First-principles data

formula	symmetry	system	functional	remark	result
Nb$_6$FeBi$_2$	P-62m	-4.5% biaxial strain in the (11-20) plane, other dimensions held	MACE-MPA-0 (machine-learned potential)	-	energy relative to the unstrained cell 105.7 meV/atom; mean in-plane stress, positive in tension -22.61 GPa
C$_3$H$_6$N$_8$	P-1	-	LDA	doubtful	mean electron mass 4.41 electron masses
Mg$_3$Y$_4$Sn	R-3m	-0.8% uniaxial strain along [11-20]	PBEsol	-	volume 26 Å³ per atom
V$_2$PdHgS$_4$	P312	-	PET-MAD-S 1.6 (machine-learned potential)	-	energy of formation -0.8 eV per atom
Ti$_2$CuAl$_2$	I4mm	-	PBEsol	-	density of states within about 0.2 eV of the Fermi level 0.672 states/eV per atom
RhCo$_4$Ga$_5$	P4/mmm	+1% uniaxial strain along [001], other dimensions held	PBEsol	-	net moment 0.1 μB per atom
WAs	Pnma	on the lattice of WP	HSE06	-	elastic Debye temperature 430.8 K
YbPd$_2$Pt	P4/mmm	-0.8% biaxial strain in the (001) plane	SevenNet-0 (machine-learned potential)	-	volume 17 Å³ per atom